When the reaction Hf(NO3)4 → HfN4O12* (with its ring open) at a full inhibitor layer of bis(dimethylamino)dimethylsilane (bound by SiMe2(NMe2)2 → SiC6H17N2* + ½ H2; 1.9 per nm²), less one molecule per cell, on bare Ru(0001) (1.57 nm² cell, gas at 10 Pa) is calculated with transition-state theory on rev-vdW-DF2//r2SCAN+rVV10 (remark: not checked against measurements; an upper limit; with estimated vibrations), the log10 of the reaction probability per collision (250 °C) is 0.0.
We ran transition-state theory on r2SCAN+rVV10 on the reaction O-H* + RuCp2 → O-Ru(C5H5)* + CpH (RuCp2 = bis(cyclopentadienyl)ruthenium) on amorphous SiO2 with 4.1 OH per nm² (1.45 nm² cell, gas at 10 Pa) (remark: this method missed its lab check on sticking probabilities; one patch of a glass that a learned potential made; the reference surface relaxed to a lower form; the slab has a lower form) and found that its log10 of the reaction probability per collision (250 °C) is -14.6.
We ran transition-state theory with Eckart tunneling on ωB97M-V//ωB97X-D3(BJ) on the gas-phase protolysis Pt(MeCp)(CH3)3 + HI → Pt(MeCp)(CH3)2I + CH4 (remark: this method missed its lab check on rates) and found that its log10 of the reaction probability per collision (100 °C, high-pressure limit) is -17.2, its log10 of the reaction probability per collision (200 °C, high-pressure limit) is -14.7, its log10 of the reaction probability per collision (300 °C, high-pressure limit) is -12.9 and its log10 of the reaction probability per collision (400 °C, high-pressure limit) is -11.7.
We ran transition-state theory with Eckart tunneling on ωB97M-V//ωB97X-D3(BJ) on the gas-phase reaction Hf(CH3O)3Cp + SiH3NHSiH3 → Hf(N(SiH3)2)(CH3O)2Cp + CH3OH (second reactant: a molecular model of an imide bridge; surface modeled: silicon nitride) (remark: not checked against measurements) and found that its log10 of the reaction probability per collision (100 °C, high-pressure limit) is -11.3, its log10 of the reaction probability per collision (200 °C, high-pressure limit) is -10.5, its log10 of the reaction probability per collision (300 °C, high-pressure limit) is -9.9 and its log10 of the reaction probability per collision (400 °C, high-pressure limit) is -9.5.
When the gas-phase protolysis Ru(EtCp)(dmpd) + HCl → Ru(EtCp)Cl + Hdmpd (Hdmpd: 2,4-dimethyl-1,3-pentadiene, dmpd: 2,4-dimethylpentadienyl) is calculated with transition-state theory with Eckart tunneling on ωB97M-V//ωB97X-D3(BJ) (remark: this method missed its lab check on rates), the log10 of the reaction probability per collision (100 °C, high-pressure limit) is -11.4, the log10 of the reaction probability per collision (200 °C, high-pressure limit) is -9.8, the log10 of the reaction probability per collision (300 °C, high-pressure limit) is -8.9 and the log10 of the reaction probability per collision (400 °C, high-pressure limit) is -8.2.
When the reaction [C4H9S]* + Mo(PhEt)2 → [C4H9S]Mo(PhEt)* + PhEt (Mo(PhEt)2 = bis(ethylbenzene)molybdenum) at a full inhibitor layer of butanethiol (bound by BuSH → C4H9S* + ½ H2; 5.6 per nm²), less one molecule per cell, on clean TiN(100) surface (1.78 nm² cell, gas at 10 Pa) is calculated with transition-state theory on r2SCAN+rVV10 (remark: not checked against measurements; a structure isn't fully relaxed; from a constrained structure, not a true saddle; the reference layer relaxed to a lower form; with estimated vibrations), the log10 of the reaction probability per collision (250 °C) is -31.8.
We ran transition-state theory with Eckart tunneling on ωB97M-V//ωB97X-D3(BJ) on the metathesis reaction MoOCl<sub>4</sub> + Si<sub>2</sub>H<sub>6</sub> → MoH(O)Cl<sub>3</sub> + SiH<sub>3</sub>SiH<sub>2</sub>Cl in the gas phase (remark: not checked against measurements; part of the path wasn't followed, so the barrier may be higher) and found that its log10 of the reaction probability per collision (100 °C, high-pressure limit) is -14.8, its log10 of the reaction probability per collision (200 °C, high-pressure limit) is -12.8, its log10 of the reaction probability per collision (300 °C, high-pressure limit) is -11.4 and its log10 of the reaction probability per collision (400 °C, high-pressure limit) is -10.5.
When the reaction Hf(NO3)4 → HfN4O12* (with its ring open) at a full inhibitor layer of bis(dimethylamino)dimethylsilane (bound by SiMe2(NMe2)2 → SiC4H12N* + C2H6N*; 1.3 per nm²), less one molecule per cell, on clean W(110) (1.48 nm² cell, gas at 10 Pa) is calculated with transition-state theory on r2SCAN+rVV10 (remark: not checked against measurements; an upper limit; with estimated vibrations), the log10 of the reaction probability per collision (250 °C) is 0.0.
When the gas-phase abstraction Ru(cymene)(tmm) + OH → Ru(cyclo[C(CH(CH3)2)CHCHC(CH2)CHCH])(tmm) + H2O (cymene: p-cymene, tmm: trimethylenemethane) is calculated with transition-state theory with Eckart tunneling on ωB97M-V//ωB97X-D3(BJ) (remark: not checked against measurements; overstated, as the saddle lies below the reactants), the log10 of the reaction probability per collision (100 °C, high-pressure limit) is -0.3, the log10 of the reaction probability per collision (200 °C, high-pressure limit) is -1.1, the log10 of the reaction probability per collision (300 °C, high-pressure limit) is -1.7 and the log10 of the reaction probability per collision (400 °C, high-pressure limit) is -2.1.
When the gas-phase reaction Ru(chd)(CO)2 + Si(OH)2(OSiH3)2 → RuH(OSi(OH)(OSiH3)2)(chd)(CO)2 (second reactant: a molecular model of a geminal silanol; surface modeled: silica; chd: 1,3-cyclohexadiene) is calculated with transition-state theory with Eckart tunneling on ωB97M-V//ωB97X-D3(BJ) (remark: not checked against measurements), the log10 of the reaction probability per collision (100 °C, high-pressure limit) is -15.6, the log10 of the reaction probability per collision (200 °C, high-pressure limit) is -14.0, the log10 of the reaction probability per collision (300 °C, high-pressure limit) is -13.0 and the log10 of the reaction probability per collision (400 °C, high-pressure limit) is -12.2.
When the reaction N-H* + TaCl5 → N-TaCl4* + HCl on amorphous Si<sub>3</sub>N<sub>4</sub> with surface densities of 4.3 NH<sub>2</sub> and 4.3 NH per nm² (1.16 nm² cell, gas at 10 Pa) is calculated with transition-state theory on r2SCAN+rVV10 (remark: this method missed its lab check on sticking probabilities; its edge-sharing tetrahedra may be unusually reactive; one patch of a glass that a learned potential made; the slab has a lower form), the log10 of the reaction probability per collision (250 °C) is 0.0.
We ran transition-state theory with Eckart tunneling on ωB97M-V//ωB97X-D3(BJ) on the gas-phase reaction HfCp2Cl2 + Si(NH2)4 → Hf(NHSi(NH2)3)CpCl2 + CpH (second reactant: a molecular model of an amino group; surface modeled: silicon nitride) (remark: not checked against measurements; another of the model's groups binds in the highest saddle, which may lie too low) and found that its log10 of the reaction probability per collision (100 °C, high-pressure limit) is -16.7, its log10 of the reaction probability per collision (200 °C, high-pressure limit) is -14.8, its log10 of the reaction probability per collision (300 °C, high-pressure limit) is -13.4 and its log10 of the reaction probability per collision (400 °C, high-pressure limit) is -12.5.